formula, space group, functional, net magnetic moment [μB/atom]
L10 MnGa, P4/mmm, r2SCAN, 1.42